Simulation summary

When an ordered monolayer of the silanetriol C6H8O3Si (O-H* + R-Si(OH)3 → O-Si(OH)2R* + H2O, R = phenyl) on hydroxylated wurtzite ZnO(0001), with 5.6 bridging OH per nm² (areal density 3.7 nm⁻², 2-molecule supercell) is calculated with rev-vdW-DF2 (remark: not checked against measurements; the polar slab has an unscreened field; the silanes aren't cross-linked; protons moved, so the layer isn't quite the equation's product; includes a rearrangement of the surface), the reaction energy per molecule (from the uncoated surface and the gas, negative if favourable) is -1.84 eV and the reaction energy per area (from the uncoated surface and the gas, negative if favourable) is -6.8 eV/nm².
When an ordered monolayer of the alcohol C10H5F17O (R-OH → RO* + H*, R = 1H,1H,2H,2H-perfluorodecyl, H* on a surface anion) on bare α-Al2O3(1-102) (2.74 molecules per nm², 2 per cell) is calculated with r2SCAN+rVV10 on rev-vdW-DF2 geometries (remark: not checked against measurements), the reaction energy per molecule (from the uncoated surface and the gas, negative if favourable) is -2.66 eV.